r2SCAN+rVV10 run on Al6 Co5 Ru1 (P4/mmm), neutral aluminum-on-cobalt antisite defect (site 2 of 3), 24-atom host supercell, chemical potentials taken from the elemental phases (remark: doubtful: it includes the strain energy of another functional's geometry) finished: ΔE_f = 0.84 eV
PBE+D3(BJ) run on Hf4 S10 Ti1 (P-1), neutral sulfur vacancy (site 2 of 5), 30-atom host supercell, chemical potentials taken from the elemental phases finished: ΔE_f = 3.69 eV
DFT-LDA run on 3R-ZnIn2S4, neutral sulfur vacancy (next to 3 In and 1 Zn), 28-atom host supercell, chemical potentials taken from the elemental phases (remark: doubtful: it includes the strain energy of another functional's geometry) finished: ΔE_f = 2.20 eV
DFT (PBEsol) run on C1 Ge3 Si2 (Cm), neutral carbon vacancy (next to 1 Ge and 3 Si), 36-atom host supercell, chemical potentials taken from the elemental phases finished: ΔE_f = -0.79 eV